HSE06 gives a neutral Cr vacancy in YCrO4F [C2/m] (28-atom cell) a mean outward shift of the defect site's first shell of neighbours of -0.733 Å and a largest shift of a host atom of 1.864 Å.
HSE06 predicts that a neutral Mg-on-Ag antisite defect in AgCa<sub>3</sub>Mg<sub>2</sub> [P4/mmm] (24-atom cell, chemical potentials of the pure elements) (remark: doubtful: it includes the strain energy of another functional's geometry) has a formation energy of 0.5 eV.
HISS predicts that a Ca-on-Ta substitution in C15 TaV<sub>2</sub> [Fd-3m] (1 out of 8) has a density of states within about 0.4 eV of the Fermi level of 0.710 states/eV per atom.
r2SCAN gives a Pt-on-Ag substitution in chalcopyrite AgGaTe<sub>2</sub> (1 out of 10) a lattice constant a of 6.348 Å, a lattice constant c of 12.07 Å, a mean distance from the doped site to its 4 nearest neighbours of 2.626 Å and a change in volume per atom of -0.937 %.
LDA gives a P-on-C substitution in CTi<sub>2</sub> [I4<sub>1</sub>/amd] (1 out of 8) a density of states within about 0.4 eV of the Fermi level of 0.636 states/eV per atom.
r2SCAN predicts that Lu<sub>2</sub>OS<sub>3</sub> [Cm] has a transverse speed of sound in a polycrystal of 2.308 km/s and an elastic Debye temperature of 284.3 K.
r2SCAN predicts that a Se-on-As substitution (site 2 of 3) in AlAs<sub>3</sub>In<sub>5</sub>N<sub>3</sub> [Cm] (1 out of 9) has a substitution energy of -0.6 eV.
r2SCAN predicts that a neutral Si vacancy defect in Si<sub>2</sub>SnY<sub>5</sub> [I4/mcm] (supercell of 32 atoms) has a density of states within about 0.4 eV of the Fermi level of 0.954 states/eV per atom.
LDA predicts that a neutral Ge vacancy defect (site 2 of 10) in Ge<sub>5</sub>Sn [P3m1] (Sn-rich limit, 48-atom supercell) (remark: doubtful: it includes the strain energy of another functional's geometry) has a formation energy of 2.4 eV.
PBEsol predicts that a CoCuPt(110) slab [P4mm] (3.8-Å-thick slab) has a surface energy of 2.3 J/m².
r2SCAN predicts that Te substituting for Ta in GdTaO4 [P2/c] (1 in 4) has a theoretical widest gap near the Fermi level of 1.878 eV and a theoretical gap between filled and empty levels of 0.640 eV.
PBEsol gives a neutral Hf-on-V antisite in HfTa2VC3 [R3m] (28-atom cell) a density of states within about 0.4 eV of the Fermi level of 0.548 states/eV per atom.